Q: What does MACE-MPA-0 (machine-learned potential) give for a neutral Zn vacancy defect (site 2 of 2) in Zn2CdTe3 [P3m1, No. 156] (pure-element reservoirs, 24-atom supercell)?
A: The formation energy is 1.63 eV.

Task: estimate the PET-OMat-S (machine-learned potential) result for a neutral Si self-interstitial in TaHfSi2 [R-3m, No. 166] (pure-element reservoirs, 28-atom supercell).
Answer: formation energy 1.65 eV

Task: estimate the DFT (r2SCAN) result for a neutral Si vacancy defect (next to 1 Ge and 3 Si) in ordered Si0.5Ge0.5 [Cm, No. 8] (Ge-rich case, periodic cell with 36 atoms) (remark: doubtful: it includes the strain energy of another functional's geometry).
Answer: formation energy 3.17 eV

Task: estimate the r2SCAN+D3(BJ)-ATM result for a neutral Ta vacancy defect in TaBiS4 [Cm, No. 8] (pure-element reservoirs, 36-atom supercell).
Answer: formation energy 4.95 eV

Task: estimate the DFT (PBEsol) result for a neutral Si vacancy defect in ordered Ge0.5Si0.5O2 [C2221, No. 20] (pure-element reservoirs, 24-atom supercell).
Answer: formation energy 14.87 eV

Q: What does PET-OMat-S (machine-learned potential) give for a neutral Pt antisite on the Te site in PtTe [R-3m, No. 166] (Pt-rich case, periodic cell with 28 atoms)?
A: The formation energy is 1.48 eV.

Q: What does DFT (PBE) give for a neutral Ga vacancy defect (site 3 of 3) in AlGa3P2As2 [P3m1, No. 156] (pure-element reservoirs, 32-atom supercell) (remark: doubtful: it includes the strain energy of another functional's geometry)?
A: The formation energy is 3.42 eV.

Task: estimate the PET-OMat-S (machine-learned potential) result for a neutral Sb vacancy in In4Sb3As [P-43m] (32-atom cell, from the pure elements).
Answer: formation energy 1.99 eV

Q: What does rev-vdW-DF2 give for a neutral Ti vacancy defect (site 1 of 2) in Ti3LiSe6 [P-3m1, No. 164] (pure-element reservoirs, 30-atom supercell) (remark: doubtful: it includes the strain energy of another functional's geometry)?
A: The formation energy is 4.28 eV.

Q: What does AM05 give for a neutral La vacancy defect in SnPbLa2O6 [R-3, No. 148] (pure-element reservoirs, 30-atom supercell) (remark: doubtful: it includes the strain energy of another functional's geometry)?
A: The formation energy is 9.80 eV.

Q: What does DFT (LDA) give for a neutral Pt vacancy defect in half-Heusler yttrium platinum bismuth (pure-element reservoirs, 24-atom supercell) (remark: doubtful: it includes the strain energy of another functional's geometry)?
A: The formation energy is 2.01 eV.

Q: What does DFT (PBE) give for a neutral Sn vacancy defect in SnTaS2 [P63/mmc, No. 194] (pure-element reservoirs, 32-atom supercell) (remark: doubtful: it includes the strain energy of another functional's geometry)?
A: The formation energy is 0.50 eV.

Q: What does DFT (r2SCAN) give for a neutral Si vacancy defect (next to 5 Si and 5 W) in W2TaSi6 [C2/m, No. 12] (pure-element reservoirs, 27-atom supercell)?
A: The formation energy is 2.80 eV.

Task: estimate the WC result for a neutral Si antisite on the C site in Si5C3 [P-43m, No. 215] (Si-rich case, periodic cell with 32 atoms) (remark: doubtful: it includes the strain energy of another functional's geometry).
Answer: formation energy 0.98 eV

Q: What does PBE+D3(BJ) give for a neutral Pb vacancy defect (next to 3 Br and 3 I) in SnPb2Br2I4 [P3m1, No. 156] (pure-element reservoirs, 36-atom supercell)?
A: The formation energy is 3.83 eV.

Task: estimate the vdW-DF-cx result for a neutral Pb-on-S antisite (next to 3 Pb) in Pb6Zn2S3Se5 [Pm] (32-atom cell, from the pure elements) (remark: doubtful: it includes the strain energy of another functional's geometry).
Answer: formation energy 3.49 eV